At the r²SCAN+D3(BJ) level, Ca1 O6 Se1 Sn1 [P312, trigonal] shows a lowest optical phonon at the zone centre (negative if imaginary) of 128.3 cm⁻¹, a mean electronic relative permittivity of 3.446, a long-wavelength refractive index (mean over directions) of 1.856 and a birefringence (extraordinary less ordinary index) of -0.180. At the HISS level, BaTa₂O₆ (barium metatantalate) [Pbam, orthorhombic] shows a lowest optical phonon at the zone centre (negative if imaginary) of 55.54 cm⁻¹.